Calculated properties

Compound  Symmetry  Method  Remark  Net moment [μB/atom]
Rh2Se3  Pbcn  r2SCAN+rVV10  -  0.00
MgGa₂S₄  No. 166  r2SCAN+rVV10  -  0.00
Y₄Ni₁₃C₄  No. 65  DFT (r2SCAN)  the magnetic order is undecided  0.03
HfTe₄  No. 124  r2SCAN+rVV10  -  0.00
TlHoTe₂  No. 166  DFT (r2SCAN)  4f moments left out  0.00
CuZnGaSe₃  No. 8  DFT (r2SCAN)  -  0.00
CaLaFeMoO6  Pc  r2SCAN+U  -  0.30
Li₂PbGeS₄  No. 121  DFT (r2SCAN)  -  0.00
MnIr2  Cm  r2SCAN+rVV10  -  0.00
double perovskite Sr₂LuBiO₆  -  hybrid DFT (HSE06)  -  0.00
CuCdAlTe₃  No. 8  HSEsol  -  0.00
BaSnP  No. 129  DFT (r2SCAN)  -  0.00
half-Heusler MgPdSb  -  DFT (r2SCAN)  -  0.00
KSbSe₂  No. 2  r2SCAN+rVV10  -  0.00
Au₂Cd₃  No. 139  DFT (r2SCAN)  -  0.00
orthorhombic In₂Mo₃O₁₂  -  r2SCAN+U  -  0.00